Simulation summary

When LiY2FeO6 (space group R-3) is calculated with r2SCAN+U, the magnetization M is 0.00 μB per atom.

When ScGa (space group Cmmm) is calculated with r2SCAN, the magnetization M is 0.00 μB per atom.

We ran r2SCAN+U+rVV10 on WH2Br6 (space group C2/c) and found that its magnetization M is 0.00 μB per atom.

When WCo2Ni6 (space group C2/m) is calculated with r2SCAN, the magnetization M is 0.55 μB per atom.

When Ti6MoRu (space group I4/mmm) is calculated with r2SCAN, the magnetization M is 0.00 μB per atom.

We ran r2SCAN+U on YCu3V4O12 (space group C2/m) and found that its magnetization M is 0.10 μB per atom.

When Co3Se2S2 (space group C2/m) is calculated with r2SCAN, the magnetization M is 0.00 μB per atom.

When Ca3RuO6 (space group P21/c) is calculated with r2SCAN, the magnetization M is 0.20 μB per atom.

When LaCuF6 (space group R-3) is calculated with r2SCAN, the magnetization M is 0.00 μB per atom.

We ran r2SCAN on BaEuAu2 (space group Pmn21) and found that its magnetization M is 0.00 μB per atom.

We ran r2SCAN on YVN2 (space group P63/mmc) and found that its magnetization M is 0.00 μB per atom.

When FeCrF6 (space group R-3) is calculated with r2SCAN+U, the magnetization M is 0.25 μB per atom.

We ran r2SCAN+U on ScUO4 (space group P21/c) and found that its magnetization M is 0.00 μB per atom.

We ran r2SCAN on Y3RhIr2 (space group P4/mmm) and found that its magnetization M is 0.05 μB per atom.

When TaCo4Al3 (space group I4/mmm) is calculated with r2SCAN, the magnetization M is 0.28 μB per atom.

We ran r2SCAN+rVV10 on C24H16Cl2CuN2O4 (space group P-1) and found that its magnetization M is 0.02 μB per atom.

When Tl2RuBr2Cl4 (space group C2/m) is calculated with r2SCAN+rVV10, the magnetization M is 0.00 μB per atom.

When KGdTe4 (space group P4/nbm) is calculated with r2SCAN+rVV10, the magnetization M is 0.00 μB per atom.

We ran r2SCAN+rVV10 on Rb3Bi2UTe6 (space group C2/m) and found that its magnetization M is 0.00 μB per atom.

When MgVZn6 (space group P4/mmm) is calculated with r2SCAN, the magnetization M is 0.00 μB per atom.

When PdVO4 (space group I41md) is calculated with r2SCAN, the magnetization M is 0.00 μB per atom.

We ran r2SCAN on Ni2RhPd (space group I4/mmm) and found that its magnetization M is 0.77 μB per atom.

When Ag3OsCl8 (space group C222) is calculated with r2SCAN+rVV10, the magnetization M is 0.00 μB per atom.

When CaPdF4 (space group P21/c) is calculated with r2SCAN, the magnetization M is 0.00 μB per atom.

When SrPdNpS3 (space group P21/m) is calculated with r2SCAN, the magnetization M is 0.58 μB per atom.

We ran r2SCAN on AuCrGeS3 (space group Cmcm) and found that its magnetization M is 0.00 μB per atom.

We ran r2SCAN on Li2NpZrO6 (space group R3) and found that its magnetization M is 0.00 μB per atom.

When In2UCl4F2 (space group C2/m) is calculated with r2SCAN+rVV10, the magnetization M is 0.22 μB per atom.

We ran r2SCAN+U on SrCa7Mn5Ti3O22 (space group P1) and found that its magnetization M is 0.08 μB per atom.

We ran r2SCAN on Cu4FeS4 (space group I-42m) and found that its magnetization M is 0.44 μB per atom.

When FeIrO4 (space group I41md) is calculated with r2SCAN+U, the magnetization M is 0.00 μB per atom.

When YCoNiP2 (space group I-4m2) is calculated with r2SCAN, the magnetization M is 0.00 μB per atom.